With DFT-PBEsol, we obtain for Ti2CN (space group #123) a DOS within ~0.4 eV of E_F of 0.299 states/eV per atom. With SevenNet-l3i5 (machine-learned potential), we obtain for a (11-20) slab of GaIn2As3 (space group #156) (8.4 Å thin film) an E_surf of 0.42 J/m2. Calculations on the (100) surface of Pd4S (space group P-421c) (7.7 Å film) with DFT-PBEsol yield a WF of 5.00 eV. With HSE06@PBE, we obtain for the C_N defect (next to 2 Ge and 2 Si) in Ge3Si3N8 (space group #166) (x_C = 3.12%) a calculated largest E_g near the Fermi energy of 2.094 eV, a calculated HOMO-LUMO energy gap ΔE_HL of 0.966 eV, a total magnetic moment per cell of 1 Bohr magnetons and a largest local spin magnetic moment μ_spin of 0.155 Bohr magnetons. Calculations on the Ta_Ti defect in Ruddlesden–Popper Ti2Sr3O7 (1/4 substitution) with DFT-PBEsol yield a cell parameter a of 3.931 Å, a mean distance between the dopant and its 6 nearest neighbours of 1.979 Å and a ΔV/V (per-atom volumes) of 2.416 %. Calculations on bcc Fe (space group #229) with DFT-r2SCAN yield a DOS within ~0.2 eV of E_F of 0.706 states/eV per atom, a mean Fermi speed of 4.533 10⁵ m/s, a spin polarization around the Fermi energy of -65.42 % and a largest local spin magnetic moment μ_spin of 2.768 Bohr magnetons. Experiment gives Fe (Im-3m) an ordered moment of 2.18 μB (for Fe, spin moment, 3d plus 4s, neutron diffraction). With DFT-r2SCAN, we obtain for a (001) slab of cubic RbBH4 (space group #216) (10.4 Å thin film) (remark: doubtful: it includes the strain energy of another functional's geometry) an E_surf of 0.12 J/m2. Calculations on the (001) surface of MnTe2 (space group Fd-3m) (8.2 Å film) with PET-OMat-S (machine-learned potential) yield an E_surf of 0.27 J/m2. Calculations on a (101) slab of ThCr2Si2-type Fe2BaAs2 (3.8 Å thin film) with r2SCAN+rVV10 (remark: doubtful) yield a DOS within ~0.2 eV of E_F of 0.735 states/eV per atom. With DFT (LDA), we obtain for a free-standing 2D crystal of HfS3 (space group #11) (1 monolayer) a CBM depth below vacuum of 5.15 eV. With r2SCAN+rVV10, we obtain for a free-standing 2D crystal of CdI2-type HfS2 (1 monolayer) an E_vac − E_VBM of 6.68 eV. Calculations on the (110) surface of L10 NiFe (space group P4/mmm) (3.5 Å film) with DFT-r2SCAN (remark: doubtful: it includes the strain energy of another functional's geometry) yield an E_surf of 2.48 J/m2. With DFT-r2SCAN, we obtain for the O_N defect (next to 3 Al and 1 In) in AlInN2 (space group #156) (1/18 substitution) a cell parameter a of 3.308 Å, a unit-cell parameter c of 5.498 Å, a mean distance between the dopant and its 4 nearest neighbours of 2.113 Å and a ΔV/V (per-atom volumes) of 0.740 %. Calculations on a free-standing 2D crystal of WNbS2Te2 (space group #8) (1 monolayer) with r2SCAN+D3(BJ) yield a cleavage energy E_cl of 0.53 J/m2. Calculations on a free-standing 2D crystal of TiS2 (space group #194) (N = 4 layers) with rev-vdW-DF2 yield a CBM depth below vacuum of 6.36 eV. With WC, we obtain for the H_i× defect in NaHS (space group #11) (36-atom supercell) a total magnetic moment per cell of 1 Bohr magnetons and a largest local spin magnetic moment μ_spin of 0.394 Bohr magnetons. With DFT (LDA), we obtain for GeSiCSn (space group #156) a DOS within ~0.4 eV of E_F of 0.073 states/eV per atom. With DFT-PBE, we obtain for a (100) slab of TlCu2Se2 (space group #139) (7.6 Å thin film) (remark: doubtful: it includes the strain energy of another functional's geometry) an E_surf of 0.42 J/m2. Calculations on CaHF (space group #216) with DFT-PBEsol yield a cell parameter a of 5.398 Å. Calculations on a (010) slab of SnZnNa2O4 (space group #12) (7.9 Å thin film) with SevenNet-0 (machine-learned potential) yield an E_surf of 1.12 J/m2. Calculations on a neutral O vacancy (site 4 of 8) in Al2TaNbO8 (space group Cm) (36-atom cell, from the pure elements) with DFT-r2SCAN yield a formation energy E_f of 6.55 eV. With DFT-PBE, we obtain for C substituting for N in Ba3NBi (space group Pm-3m) (25% C) (remark: doubtful) a largest local spin magnetic moment μ_spin of 0.633 Bohr magnetons. With DFT-PBEsol, we obtain for rutile VO2 (space group P42/mnm) a DOS within ~0.2 eV of E_F of 0.503 states/eV per atom, a spin polarization around the Fermi energy of 83.01 % and a largest local spin magnetic moment μ_spin of 1.015 Bohr magnetons. Calculations on a (010) slab of ZnCdO2 (space group #8) (6.8 Å thin film) with DFT (LDA) yield a CBM depth below vacuum of 5.18 eV. With HSE06+D3(BJ), we obtain for a (110) slab of rock-salt LiCl (7.2 Å thin film) a calculated E_g of 6.39 eV. Experimentally, bulk LiCl (rock salt, Fm-3m) has a band gap of 9.4 eV (mostly low-temperature values). Calculations on the Va_O× defect (5-fold site) in CdLi2SiO4 (space group #12) (biaxially strained by -2.4% in the (001) plane (ordered-cell indices), supercell of 24 atoms, chemical potentials of the pure elements) with MACE-MPA-0 (machine-learned potential) yield a formation energy E_f of 5.65 eV. With DFT-PBEsol, we obtain for NbSe2Br2 (space group #2) an effective mass of electrons of 1.17 m₀. With DFT-PBEsol, we obtain for the (110) surface of 3C-SiC (space group F-43m) (20.0 Å film, hydrogen-capped) an E_surf with the bulk solid and H2 molecules as reference states of -0.031 J/m2. With PBE+D3(BJ), we obtain for a free-standing 2D crystal of NbScSe4 (space group #10) (N = 2 layers) a WF of 5.62 eV. With DFT-r2SCAN, we obtain for a (010) slab of TiSc2SiO7 (space group #8) (4.3 Å thin film) a CBM depth below vacuum of 1.82 eV. Calculations on SnSi5GeC5 (space group #6) with DFT-PBEsol (remark: doubtful: it includes the strain energy of another functional's geometry) yield a formation energy of 0.21 eV per atom. With DFT-PBE, we obtain for ZrSnH3 (space group Cmcm) a formation energy of -0.20 eV per atom.